Computed values

Formula & Symmetry & Case & Method & Remark & Result & expt. \\
\hline
MnP-type nickel monosilicide & - & gold at the nickel position, 6.25% Au & PBE & - & density of states within about 0.4 eV of the Fermi level 0.306 states/eV per atom & - \\
Hf5CP2N2 & Cm & - & LAK & - & density of states within about 0.4 eV of the Fermi level 0.300 states/eV per atom & - \\
Li3TlTe2Se & P4/mmm & - & revPBE & - & density of states within about 0.4 eV of the Fermi level 0.373 states/eV per atom; highest zone-centre vibration of the computed cell 280.2 cm⁻¹ & - \\
MoW2N3 & P31c & tin at the tungsten position (site 1 of 2), 1 in 12 & PBEsol & - & density of states within about 0.4 eV of the Fermi level 0.456 states/eV per atom & - \\
Ba4Mg2In2Si3Ge & Fmm2 & neutral germanium on the magnesium site (next to 1 Ge and 2 Si), 24-atom cell & PBEsol & - & density of states within about 0.4 eV of the Fermi level 0.409 states/eV per atom & - \\
diamond-cubic germanium & Fd-3m & - & GFN1-xTB (tight binding) & - & density of states within about 0.4 eV of the Fermi level 0.060 states/eV per atom; shear modulus (Hill average) 33.24 GPa; Young's modulus (Hill average) 86.00 GPa; elastic constant C11 104.4 GPa; elastic constant C12 51.98 GPa; elastic constant C44 38.97 GPa & shear modulus 54.5 GPa (isotropic aggregate from single-crystal data), Young's modulus 130 GPa, C11 129 GPa (cubic, single crystal, 298 K), C12 48.3 GPa (diamond, 300 K), C44 67.3 GPa (diamond structure, elastic wave velocity) \\
Zr2CS MAX phase & P63/mmc & B substituting for C, 1 in 8 & LDA & doubtful: the average over energy may be far from the value at the Fermi level itself, and can even change the other way & density of states within about 0.4 eV of the Fermi level 0.201 states/eV per atom & - \\
CsK2Na & P4/mmm & - & PBEsol & - & density of states within about 0.4 eV of the Fermi level 0.852 states/eV per atom; highest zone-centre vibration of the computed cell 90.22 cm⁻¹; energy of mixing from CsK3 and CsNa3 in the P4/mmm structure 3.520 meV/atom & - \\
In3GaAs2N2 & Pm & - & PBEsol & - & density of states within about 0.4 eV of the Fermi level 0.092 states/eV per atom; energy of mixing from In3GaN4 and In3GaAs4 in the Pm structure 135.4 meV/atom & - \\
WMoN2 & P-3m1 & vanadium at the tungsten position, 1 in 9 & r²SCAN & - & density of states within about 0.4 eV of the Fermi level 0.452 states/eV per atom & - \\
Nb4V2C3 & C2/m & - & PBE & - & density of states within about 0.4 eV of the Fermi level 0.597 states/eV per atom & - \\
MgCu3S2Se2 & P3m1 & - & r²SCAN+SOC & - & density of states within about 0.4 eV of the Fermi level 0.600 states/eV per atom & - \\
CoNiGeSi & Pmn21 & - & r²SCAN+rVV10 & - & density of states within about 0.4 eV of the Fermi level 0.320 states/eV per atom & - \\
Co2NiCu2Al5 & P4mm & silicon at the aluminum position (site 1 of 5), 20% Si & PBEsol & - & density of states within about 0.4 eV of the Fermi level 0.411 states/eV per atom; spin polarisation near the Fermi level 3.96 % & - \\
BiInH6 & P4/mmm & neutral lithium interstitial, 32-atom cell & LDA & doubtful & density of states within about 0.4 eV of the Fermi level 0.077 states/eV per atom & - \\
Ta2NbN3 & P-6 & neutral tantalum on the niobium site, 36-atom cell & revPBE & - & density of states within about 0.4 eV of the Fermi level 0.119 states/eV per atom & - \\
PdAs2 (palladium diarsenide) & Pa-3 & - & PBEsol & - & density of states within about 0.4 eV of the Fermi level 0.270 states/eV per atom & - \\
CoNi4Si10 & Immm & - & PBEsol & doubtful: the average over energy may be far from the value at the Fermi level itself, and can even change the other way & density of states within about 0.4 eV of the Fermi level 0.223 states/eV per atom & - \\
Ta3W3C5 & Cm & - & revPBE & - & density of states within about 0.4 eV of the Fermi level 0.388 states/eV per atom & - \\
NbWMo2S8 & P3m1 & - & PBE+D3(BJ) & doubtful & density of states within about 0.4 eV of the Fermi level 0.187 states/eV per atom & - \\
nisbite (nickel diantimonide) & - & neutral vacancy on the antimony sublattice, 24-atom cell & AM05 & - & density of states within about 0.4 eV of the Fermi level 0.485 states/eV per atom & - \\
Mo6IrPt & Pm-3 & - & AM05 & - & density of states within about 0.4 eV of the Fermi level 1.095 states/eV per atom & - \\
Hf2CN & R-3m & - & LDA & - & density of states within about 0.4 eV of the Fermi level 0.221 states/eV per atom & - \\
Ti2HfCN2 & I4/mmm & Se substituting for N, 1 in 10 & r²SCAN & - & density of states within about 0.4 eV of the Fermi level 0.296 states/eV per atom & - \\